Ti3Ir3Si2Ge (#174)
functional: PET-MAD-S 1.6 (machine-learned potential)
remark: doubtful: the cell and its end members may not have kept one structure
energy of mixing from TiIrGe and TiIrSi in the P-62m structure: -15.22 meV/atom

In2GaP2As (#164)
functional: HSE06
calculated band gap: 0.00 eV

MgYAu2Zn2 (#164), Zn-site Ga (Ga_Zn), 1/12 substitution
functional: PBEsol
substitution energy: -0.30 eV

BiSbSeTe2, Te-site Br (Br_Te) (next to 3 Bi) in a sheet, x_Br = 7.14%
functional: r2SCAN
remark: doubtful
net spin moment of the cell: 0.499 μB
largest spin moment on one atom: 0.023 μB